First-principles data

formula; symmetry; system; method; remark; result
Pt2InBi; P-6m2; -; Meep, on r2SCAN+rVV10; -; "WGP ER (λ = 193 nm) 15.2 dB; wire-grid transmission for the passed polarisation at 193 nm 27 %"
Ge2As2S7; P21/c; -; Meep, on r2SCAN with the gap of HSE06; -; "WGP ER (λ = 193 nm) 35.5 dB; wire-grid transmission for the passed polarisation at 193 nm 25 %"
Ba3RuOH6; P4/mbm; -; Meep, on r2SCAN; -; "WGP ER (λ = 193 nm) 31.5 dB; wire-grid transmission for the passed polarisation at 193 nm 30 %"
SbOCl; P21/c; gap: HSE06, wavelength: 193, period: 100, width: 30, height: 150; an index that was given by hand; with an index that was given by hand; "WGP ER (λ = 193 nm) 50.5 dB; wire-grid transmission for the passed polarisation at 193 nm 28 %; n_film(193 nm) 2.20; extinction coefficient k of the film at 193 nm 1.20"
GdScN2; R-3m; -; Meep, on r2SCAN; -; "WGP ER (λ = 193 nm) 33.9 dB; wire-grid transmission for the passed polarisation at 193 nm 25 %"
L12 MnNi3; -; -; Meep, on r2SCAN; -; "WGP ER (λ = 193 nm) 10.8 dB; wire-grid transmission for the passed polarisation at 193 nm 26 %"
Li2SrGeS4; I-42m; -; Meep, on r2SCAN with the gap of HSE06; -; "WGP ER (λ = 193 nm) 41.0 dB; wire-grid transmission for the passed polarisation at 193 nm 15 %"
LiCuFeSnS4; Pc; -; Meep, on r2SCAN with the gap of HSE06; -; "WGP ER (λ = 193 nm) 41.9 dB; wire-grid transmission for the passed polarisation at 193 nm 26 %"
Ba16Ga8TaNb7O48; I4mm; -; Meep, on r2SCAN with the gap of HSE06; -; "WGP ER (λ = 193 nm) 40.7 dB; wire-grid transmission for the passed polarisation at 193 nm 26 %"
wurtzite-derived orthorhombic ZnSnN2; Pna21; gap: G0W0, wavelength: 193, period: 100, width: 30, height: 150; Meep, on r2SCAN+rVV10 with the gap of G₀W₀@r2SCAN; -; "WGP ER (λ = 193 nm) 35.6 dB; wire-grid transmission for the passed polarisation at 193 nm 26 %"
ZnSb2O4; P42/mbc; -; Meep, on r2SCAN+rVV10 with the gap of HSE06; -; "WGP ER (λ = 193 nm) 29.9 dB; wire-grid transmission for the passed polarisation at 193 nm 29 %"
InBr; Cmcm; -; Meep, on r2SCAN with the gap of HSE06; -; "WGP ER (λ = 193 nm) 13.1 dB; wire-grid transmission for the passed polarisation at 193 nm 25 %"
CuNbO3; R3c; gap: HSE06, wavelength: 193, period: 100, width: 30, height: 150; an index that was given by hand; with an index that was given by hand; "WGP ER (λ = 193 nm) 46.7 dB; wire-grid transmission for the passed polarisation at 193 nm 28 %; n_film(193 nm) 2.25; extinction coefficient k of the film at 193 nm 1.13"
NbVO4; I41md; gap: HSE06, wavelength: 193, period: 100, width: 30, height: 150; an index that was given by hand; with an index that was given by hand; "WGP ER (λ = 193 nm) 59.5 dB; wire-grid transmission for the passed polarisation at 193 nm 28 %; n_film(193 nm) 2.21; extinction coefficient k of the film at 193 nm 1.18"
Ba3CaRu2O9; P63/mmc; -; Meep, on r2SCAN with the gap of HSE06; -; "WGP ER (λ = 193 nm) 14.9 dB; wire-grid transmission for the passed polarisation at 193 nm 40 %"
Pb2ScSbO6; R3; -; Meep, on r2SCAN with the gap of HSE06; -; "WGP ER (λ = 193 nm) 36.2 dB; wire-grid transmission for the passed polarisation at 193 nm 20 %"